First-principles data

Task: estimate the HSE06 hybrid DFT result for orthorhombic Mg2AlSi2 (space group Immm) (-0.8% uniaxial strain along [010]).
Answer: volume per atom 18.0 Å^3/atom

Task: estimate the r2SCAN meta-GGA result for cubic CrMn2Pd (space group Fm-3m) (remark: doubtful).
Answer: volume per atom 15.6 Å^3/atom

Q: What does r2SCAN+D3(BJ) give for monoclinic sulfurous dichloride (space group P21/c) (at 1 GPa)?
A: The volume per atom is 21.2 Å^3/atom.

Q: What does GGA-PBEsol give for RhPd8 (space group I4/mmm) (+1.5% biaxial strain in the (001) plane)?
A: The volume per atom is 14.5 Å^3/atom.